Simulation summary

Formula, Space group, System, Functional, Remark, Result
gaseous NHMe, -, name: methylaminyl radical, binary-encounter-Bethe (BEB) theory on Hartree-Fock orbitals with an ωB97M-V threshold, not checked against measurements; its ionization threshold is unsure, total electron impact ionisation cross-section at 100 eV 4.89 Å²; total electron impact ionisation cross-section at 200 eV 3.97 Å²; total electron impact ionisation cross-section at 500 eV 2.36 Å²; total electron impact ionisation cross-section at 1000 eV 1.44 Å²
zinc-blende GeSi, F-43m, Rh on Ge's site, DD-RSH-CAM, not converged with the cell's size, "zero-phonon line energy E_ZPL for capture of a hole by the defect with charge -1 0.67 eV; lattice reorganization energy λ (h⁺ capture, initial q = -1) 0.29 eV; mean energy of the phonons coupled to hole capture by a centre of charge -1 28 meV; lower bound on the Huang–Rhys factor S for hole capture in charge state -1 10.2; classical hole capture barrier from the configuration coordinate diagram (initial charge -1) 0.13 eV; PL band maximum ħω_max for radiative capture of a VBM hole in charge state -1 0.38 eV"